{"compound": "InSb(110) surface without adsorbates", "system": "neutral Al atom on In's site, 1.80 nm² cell", "method": "ωB97M-V//r²SCAN+rVV10", "remark": "r2SCAN+rVV10 missed its lab check", "energy change on moving the atom from the sixth layer to the top layer [eV]": 0.23, "ΔE_seg from layer 6 to layer 2, negative when the atom prefers layer 2 [eV]": -0.02, "segregation energy from the 6th to the 3rd atomic layer, negative if favorable [eV]": -0.01, "segregation energy to the 4th atomic layer from the 6th (negative = energetically favored) [eV]": 0.00}
{"compound": "clean InP(110)", "system": "neutral Al atom on In's site, 1.47 nm² cell", "method": "RPBE//r²SCAN+rVV10", "remark": "r2SCAN+rVV10 missed its lab check", "energy change on moving the atom from the sixth layer to the top layer [eV]": 0.33, "ΔE_seg from layer 6 to layer 2, negative when the atom prefers layer 2 [eV]": -0.01, "segregation energy from the 6th to the 3rd atomic layer, negative if favorable [eV]": -0.02, "segregation energy to the 4th atomic layer from the 6th (negative = energetically favored) [eV]": 0.00}
{"compound": "Cl-covered Si(110)", "system": "neutral S atom on Si's site, 1.25 nm² cell", "method": "RPBE//r²SCAN+rVV10", "remark": "r2SCAN+rVV10 missed its lab check; includes a rearrangement of the surface; includes the strain of a crowded layer; other bonds change too; the dopant has lost some of that site's bonds", "energy change on moving the atom from the sixth layer to the top layer [eV]": -0.63}
{"compound": "clean GaP(110)", "system": "neutral Zn atom on Ga's site, 1.25 nm² cell", "method": "rev-vdW-DF2//r²SCAN+rVV10", "remark": "r2SCAN+rVV10 missed its lab check", "energy change on moving the atom from the sixth layer to the top layer [eV]": -0.09, "ΔE_seg from layer 6 to layer 2, negative when the atom prefers layer 2 [eV]": 0.01, "segregation energy from the 6th to the 3rd atomic layer, negative if favorable [eV]": -0.02, "segregation energy to the 4th atomic layer from the 6th (negative = energetically favored) [eV]": -0.01}
{"compound": "Cl-covered Si(110)", "system": "neutral Bi atom on Si's site, 1.25 nm² cell", "method": "r²SCAN+rVV10", "remark": "this method missed its lab check; includes the strain of a crowded layer", "energy change on moving the atom from the sixth layer to the top layer [eV]": -0.22, "ΔE_seg from layer 6 to layer 2, negative when the atom prefers layer 2 [eV]": -0.05, "segregation energy from the 6th to the 3rd atomic layer, negative if favorable [eV]": -0.02, "segregation energy to the 4th atomic layer from the 6th (negative = energetically favored) [eV]": -0.05, "surface segregation energy from the sixth layer, with the Cl at the top-layer site going to ½ Cl2 gas (negative if favored) [eV]": -0.11}
{"compound": "−3.0% biaxially strained clean GaAs(110)", "system": "neutral Sb atom on As's site, 1.27 nm² cell", "method": "rev-vdW-DF2//r²SCAN+rVV10", "remark": "r2SCAN+rVV10 missed its lab check", "energy change on moving the atom from the sixth layer to the top layer [eV]": -0.49, "ΔE_seg from layer 6 to layer 2, negative when the atom prefers layer 2 [eV]": -0.11, "segregation energy from the 6th to the 3rd atomic layer, negative if favorable [eV]": -0.11, "segregation energy to the 4th atomic layer from the 6th (negative = energetically favored) [eV]": -0.01}